DFT results

DFT-PBEsol run on polar orthorhombic (Pca21) Hf0.25Zr0.75O2 with uncompensated vacancies on 4.69% of the O sites, stress-free, one quasi-random Zr24Hf8O61 cell, uniform polarization reversal through the tetragonal structure (remark: the same calculation in r2SCAN+rVV10 missed its lab check; real films switch at far lower fields) finished: intrinsic Ec from the steepest slope of the path (forward) = 12.9 MV/cm, intrinsic Ec from the steepest slope of the path (backward) = 12.9 MV/cm
DFT-PBEsol run on wurtzite-structure AlN containing 16.7 at.% calcium and 16.7 at.% silicon relative to total cations, zero stress, single Al32Ca8Si8N48 SQS, homogeneous polarization switching via the nonpolar h-BN-like phase (remark: the same calculation in r2SCAN+rVV10 missed its lab check; real films switch at far lower fields) finished: intrinsic Ec from the steepest slope of the path (forward) = 32.5 MV/cm, intrinsic Ec from the steepest slope of the path (backward) = 33.0 MV/cm